Calculated properties

Compound	Symmetry	Theory	Remark	Result
LuNiBC	P4/nmm	DFT (r2SCAN)	-	DOS at the Fermi level 0.16 per eV per atom
U2ThK3O9	P3m1, No. 156	r²SCAN+U	-	electric field gradient V_zz at Th -5.84 ×10²¹ V/m²; asymmetry parameter of the electric field gradient at Th 0.00; abs(C_Q) for Th 439 MHz; highest-frequency Th NQR line 132 MHz
La4Au2N	I4/mmm	DFT (r2SCAN)	-	compression modulus 71 GPa
TiOCl3	P2_1, No. 4	r²SCAN+rVV10	-	m_h* (∥ a) 6.5 m_0
SnRh8Sb2	Immm, No. 71	DFT (r2SCAN)	metallic, and in good metals electrons carry most of the heat	B/G 2.68; longitudinal wave speed c_L 5.15 km/s; v_t 2.57 km/s; average elastic wave velocity v_m 2.88 km/s; Debye temperature 340 K; κ_ph,min 0.90 W/(m·K)
Ti6BBi2	P-62m	DFT (r2SCAN)	-	DOS at the Fermi level 0.34 per eV per atom
AgBaAsS4	I-4, No. 82	r²SCAN+rVV10 shifted to the HSE06 gap	-	calculated excess of the optical onset over the energy gap 0.05 eV; direct optical absorption onset E_onset at 10 μm⁻¹ 2.78 eV; α at 589 nm (direct transitions only) 0.00 per μm; ideal solar cell efficiency for a 0.5 μm thick absorber with direct absorption only 9.3 %
Hf3Sc	Pmmn, No. 59	DFT (r2SCAN)	-	ε′(633 nm) 7.0; ε″(633 nm) 21
AlAsSe3	C2/m, No. 12	r²SCAN+rVV10 shifted to the HSE06 gap	-	refractive index in the long-wavelength limit 2.62; optical permittivity ε_opt 6.84; real refractive index (589 nm) 2.88; double refraction at long wavelengths 0.355; birefringence Δn at 589 nm 0.520; direct optical absorption onset E_onset at 1 μm⁻¹ 2.06 eV
CaNi8In3	R3m	DFT (r2SCAN)	-	average volume of calcium atoms by Bader partitioning 11.4 Å^3; average volume of nickel atoms by Bader partitioning 13.2 Å^3; average volume of indium atoms by Bader partitioning 16.7 Å^3
Mn3N	Amm2, No. 38	DFT (r2SCAN)	-	net magnetic moment μ 0.00 μ_B/atom
Ni4TiZrHfAs4	Pm, No. 6	DFT (r2SCAN)	-	compression modulus 148 GPa
Cu3Zn5	Cmmm	DFT (r2SCAN)	-	heat of formation -0.08 eV per atom
SbSeCl	Pnma, No. 62	r²SCAN+rVV10	-	volume per atom 26.2 A^3/atom
C15H10Cl3NO2	P-1	r²SCAN+rVV10 shifted to the HSE06 gap	-	refractive index in the long-wavelength limit 1.84; optical permittivity ε_opt 3.39; real refractive index (589 nm) 1.91; double refraction at long wavelengths 0.304; birefringence Δn at 589 nm 0.366; V_d 16
PdIr5Ti6	C2/m, No. 12	DFT (r2SCAN)	-	average volume of titanium atoms by Bader partitioning 9.2 Å^3; average volume of iridium atoms by Bader partitioning 21.2 Å^3; average volume of palladium atoms by Bader partitioning 18.2 Å^3